Simulation summary

At the DFT-PBE level, Ta5OsB4 (P4/m) shows a density of 15.32 g/cm³, an energy above competing phases of 70 meV/atom, a cohesive energy of 8.05 eV/atom and a states at Fermi level of 0.50 per eV per atom.
According to DFT-PBE, tetragonal CeCr2NSi2 (P4/mmm, #123) has a density of 6.27 g/cm³, an energy above competing phases of 53 meV/atom, a cohesive energy of 5.18 eV/atom and a states at Fermi level of 0.83 per eV per atom.
According to DFT-PBE, hexagonal BaPtSi (P-6m2, #187) has a density of 7.72 g/cm³, a cohesive energy of 4.80 eV/atom and a states at Fermi level of 0.90 per eV per atom.
According to DFT-PBE, tetragonal LiMg2MnTe4 (I-42m, #121) has a density of 3.96 g/cm³, an energy above competing phases of 105 meV/atom, a cohesive energy of 2.86 eV/atom and a states at Fermi level of 0.65 per eV per atom.
According to DFT-PBEsol, trigonal Ba4O9Ta2 (P-3m1, #164) has a density of 7.05 g/cm³.
According to DFT-r2SCAN, K4Nb4V2O17 (Cm) has a density of 3.78 g/cm³, an energy above competing phases of 52 meV/atom and a cohesive energy of 5.89 eV/atom.
According to DFT (LDA), tetragonal LiNi5Si2 (P4/mmm, #123) has a density of 7.41 g/cm³ and a states at Fermi level of 0.51 per eV per atom.
According to DFT-r2SCAN, cubic CrLi3S2 (F-43m, #216) has a density of 2.40 g/cm³ and a cohesive energy of 3.49 eV/atom.
At the DFT-r2SCAN level, HBO2 (P212121) shows a density of 2.58 g/cm³, an energy above competing phases of 40 meV/atom and a cohesive energy of 5.49 eV/atom. Measurements on HBO2 (I, cubic, P-43n) find a density of 2.486 g/cm³.
At the r²SCAN+rVV10 level, cubic Br6PbRb2 (Fm-3m, #225) shows a density of 4.65 g/cm³, an energy above competing phases of 32 meV/atom and a cohesive energy of 2.77 eV/atom.
According to DFT-r2SCAN, Al2AsP (P-4m2) has a density of 3.06 g/cm³, an energy above competing phases of 7 meV/atom and a cohesive energy of 4.04 eV/atom.
At the r²SCAN+rVV10 level, RbScO2 (P63/mmc) shows a density of 4.67 g/cm³ and a cohesive energy of 5.69 eV/atom.